1. SiF$_{4}$ on Mo(321): detailed balance with unit sticking on r²SCAN+rVV10//rev-vdW-DF2 (remark: the same calculation in rev-vdW-DF2 missed its lab check on binding energies) log10 of the desorption rate constant in s⁻¹ at 200 °C 10.7, log10 of the desorption rate constant in s⁻¹ at 300 °C 11.3, log10 of the desorption rate constant in s⁻¹ at 400 °C 11.7
2. cyclo[C(CO)CHCHCHCH] adsorbed on Rh(211): detailed balance with unit sticking on r²SCAN+rVV10//rev-vdW-DF2 (remark: the same calculation in rev-vdW-DF2 missed its lab check on binding energies; the slab's lower magnetic state isn't used) log10 of the desorption rate constant in s⁻¹ at 200 °C -26.1, log10 of the desorption rate constant in s⁻¹ at 300 °C -18.2, log10 of the desorption rate constant in s⁻¹ at 400 °C -12.7
3. NO adsorbed on Ru(10-11): detailed balance with unit sticking on RPBE//rev-vdW-DF2 (remark: the same calculation in rev-vdW-DF2 missed its lab check on binding energies) log10 of the desorption rate constant in s⁻¹ at 200 °C -5.2, log10 of the desorption rate constant in s⁻¹ at 300 °C -1.3, log10 of the desorption rate constant in s⁻¹ at 400 °C 1.4
4. MoF$_{3}$/MoSi$_{2}$(10$\bar{1}$1) (hexagonal phase, Si termination): detailed balance with unit sticking on rev-vdW-DF2 (remark: this method missed its lab check on binding energies; the surface itself rearranges; a bond is so stretched that an adsorbate may be little more than its pieces; some starts fell apart, so it may be short-lived) log10 of the desorption rate constant in s⁻¹ at 200 °C -22.5, log10 of the desorption rate constant in s⁻¹ at 300 °C -15.5, log10 of the desorption rate constant in s⁻¹ at 400 °C -10.6
5. CH3C(CH2)OH adsorbed on Ni(111): detailed balance with unit sticking on optB88-vdW//rev-vdW-DF2 (remark: the same calculation in rev-vdW-DF2 missed its lab check on binding energies) log10 of the desorption rate constant in s⁻¹ at 200 °C 6.3, log10 of the desorption rate constant in s⁻¹ at 300 °C 8.2, log10 of the desorption rate constant in s⁻¹ at 400 °C 9.6
6. CH3Cl adsorbed on Al/Ni-terminated NiAl(110): detailed balance with unit sticking on r²SCAN+rVV10//rev-vdW-DF2 (remark: the same calculation in rev-vdW-DF2 missed its lab check on binding energies) log10 of the desorption rate constant in s⁻¹ at 200 °C 11.2, log10 of the desorption rate constant in s⁻¹ at 300 °C 11.7, log10 of the desorption rate constant in s⁻¹ at 400 °C 12.0
7. Ti(CH3)2Cp2 adsorbed on Si-terminated C49-TiSi2(021) (axes a < c < b): detailed balance with unit sticking on optB88-vdW//rev-vdW-DF2 (remark: the same calculation in rev-vdW-DF2 missed its lab check on binding energies) log10 of the desorption rate constant in s⁻¹ at 200 °C 5.0, log10 of the desorption rate constant in s⁻¹ at 300 °C 7.3, log10 of the desorption rate constant in s⁻¹ at 400 °C 8.8